the reaction acac* + HCOOH* → Hacac* + HCOO* on Mo(111), Hacac: acetylacetone (enol), acac: acetylacetonate by harmonic transition-state theory on rev-vdW-DF2 (remark: this method missed its lab check on barriers) => log10 of the forward rate constant in site⁻¹ s⁻¹ at 200 °C and unit coverages 5.1, log10 of the forward rate constant in site⁻¹ s⁻¹ at 300 °C and unit coverages 6.4, log10 of the forward rate constant in site⁻¹ s⁻¹ at 400 °C and unit coverages 7.2, log10 of the reverse rate constant in s⁻¹ at 300 °C, per site at unit coverages 6.9
reaction Ru(hfac)* + O* → Ru(CF3C(O)CC(CF3)O)* + OH* on Ru(0001), hfac: hexafluoroacetylacetonate by harmonic transition-state theory on RPBE//rev-vdW-DF2 (remark: the barrier may be far too high, as the path may not begin at the reactant's lowest pose) => log10 of the forward rate constant in site⁻¹ s⁻¹ at 200 °C and unit coverages 0.5, log10 of the forward rate constant in site⁻¹ s⁻¹ at 300 °C and unit coverages 2.8, log10 of the forward rate constant in site⁻¹ s⁻¹ at 400 °C and unit coverages 4.4, log10 of the reverse rate constant in s⁻¹ at 300 °C, per site at unit coverages 4.9
the reaction SiF* → F* + Si* on Rh(211) by harmonic transition-state theory on RPBE//rev-vdW-DF2 => log10 k_fwd (s⁻¹) at 200 °C -5.5, log10 k_fwd (s⁻¹) at 300 °C -2.2, log10 k_fwd (s⁻¹) at 400 °C 0.1, log10 of the reverse rate constant in s⁻¹ at 300 °C, per site at unit coverages 6.8
the reaction Ir(acac)3* → Ir(CH3C(O)CC(CH3)O)(acac)2* + H* on Ir(111) precovered with 1.2 acac per nm², 1.61 nm² cell, acac: acetylacetonate by harmonic transition-state theory on r²SCAN+rVV10//rev-vdW-DF2 (remark: the same calculation in rev-vdW-DF2 missed its lab check on clean surfaces' barriers; may be too fast, as any rise to the separated fragments isn't counted) => log10 k_fwd (s⁻¹) at 200 °C 11.5, log10 k_fwd (s⁻¹) at 300 °C 11.8, log10 k_fwd (s⁻¹) at 400 °C 12.1